Simulation summary

[PBE] Fe3Co2Ni7 (Pmmm, orthorhombic), (001)-plane biaxial strain: -3%: N(E) within ~0.4 eV of EF = 0.837 states/eV per atom, spin polarization around the Fermi energy = -55.35 %, largest single-site spin moment (m_max) = 2.774 μ_B, energy relative to the unstrained structure = 17.71 meV per atom, mean in-plane stress σ∥ (positive = tensile) = -9.011 GPa
[WC] Zr3TiN2 (Pm, monoclinic): N(E) within ~0.4 eV of EF = 0.536 states/eV per atom
[PBEsol] Pt2SiO4 (Fd-3m, cubic): N(E) within ~0.4 eV of EF = 0.986 states/eV per atom
[PW91] rock-salt InN (Fm-3m, cubic): N(E) within ~0.4 eV of EF = 0.043 states/eV per atom
[PBEsol] HfCo5NiGe6 (Cmm2, orthorhombic): N(E) within ~0.4 eV of EF = 0.711 states/eV per atom, spin polarization around the Fermi energy = 1.44 %, largest single-site spin moment (m_max) = 0.167 μ_B
[LDA] IrPtCu9Al (Imm2, orthorhombic), (001)-plane biaxial strain: -4.5%: N(E) within ~0.4 eV of EF = 0.390 states/eV per atom, energy relative to the unstrained structure = 27.58 meV per atom, mean in-plane stress σ∥ (positive = tensile) = -9.685 GPa
[PBEsol] Co3NiSi8 (C2/m, monoclinic): N(E) within ~0.4 eV of EF = 0.281 states/eV per atom
[PBEsol] Li4MoRu3P4 (Amm2, orthorhombic): N(E) within ~0.4 eV of EF = 0.484 states/eV per atom
[PBEsol] Mo7CrN8 (Pmm2, orthorhombic), (001)-plane biaxial strain: +1.2%: N(E) within ~0.4 eV of EF = 0.484 states/eV per atom, energy relative to the unstrained structure = 6.779 meV per atom, mean in-plane stress σ∥ (positive = tensile) = 9.253 GPa
[PBE] Nb5Ge3 (I4/mcm, tetragonal): N(E) within ~0.4 eV of EF = 0.448 states/eV per atom
[PBEsol] Sn7Ge3Si6 (Pm, monoclinic), (010)-plane biaxial strain: +1.5%: N(E) within ~0.4 eV of EF = 0.189 states/eV per atom, energy relative to the unstrained structure = 3.723 meV per atom, mean in-plane stress σ∥ (positive = tensile) = 1.637 GPa
[PBE] MnFe2Ge (R-3m), +1.5% biaxial strain in the (0001) plane (remark: doubtful): N(E) within ~0.4 eV of EF = 0.805 states/eV per atom, largest single-site spin moment (m_max) = 2.567 μ_B, energy relative to the unstrained structure = 7.169 meV per atom, mean in-plane stress σ∥ (positive = tensile) = 6.418 GPa
[PBE] Bi (P4/nmm, tetragonal): N(E) within ~0.4 eV of EF = 0.593 states/eV per atom
[LDA] LiMn2S4 (I4_1/amd, tetragonal), constrained to the LiMn2Se4 lattice (remark: doubtful): N(E) within ~0.4 eV of EF = 0.578 states/eV per atom, spin polarization around the Fermi energy = 27.57 %
[PBE+D3(BJ)] NbW3S8 (Pmm2, orthorhombic), (010)-plane biaxial strain: +3.6%: N(E) within ~0.4 eV of EF = 0.219 states/eV per atom, energy relative to the unstrained structure = 37.78 meV per atom, mean in-plane stress σ∥ (positive = tensile) = 8.953 GPa
[PBEsol] TiV2NbO8 (Cmmm), +2.4% biaxial strain in the (100) plane, other dimensions held: N(E) within ~0.4 eV of EF = 0.464 states/eV per atom, spin polarization around the Fermi energy = 92.64 %, largest single-site spin moment (m_max) = 1.082 μ_B, energy relative to the unstrained structure = 20.67 meV per atom, mean in-plane stress σ∥ (positive = tensile) = 12.55 GPa